DFT results

monoclinic ordered Cs0.2K0.8H [C2/m]
functional: PET-OMAD-S+D3(BJ) (machine-learned potential)
modulus of rigidity (Hill average): 10.09 GPa
aggregate Young's modulus Y (VRH): 24.20 GPa
νH: 0.200
longitudinal sound velocity vl (polycrystalline): 3.485 km/s
speed of sound (shear waves, polycrystal): 2.135 km/s
θD from elastic constants: 250.1 K

orthorhombic zirconium molybdenum vanadium sulfide ZrMo2VS8 [Imm2], In incorporated on the Mo sublattice, 1-in-4 replacement
functional: rVV10
DOS within ~0.4 eV of EF: 0.551 states/eV per atom
spin polarisation of the electronic states near the Fermi level: 22.94 %
total magnetic moment per cell: 2.274 μ_B
highest spin moment of any atom: 0.942 μ_B

rhombohedral ordered Sn0.0625Ge0.5625Si0.375 [R3m], neutral missing Ge atom (site 8 of 9), 48-site supercell, all Δμ = 0 relative to the elemental phases
functional: DFT-r2SCAN
remark: doubtful
formation energy: 2.8 eV

orthorhombic Pt-Pd-Bi compound PtPd14Bi [Amm2]
functional: rev-vdW-DF2
DOS within ~0.4 eV of EF: 1.522 states/eV per atom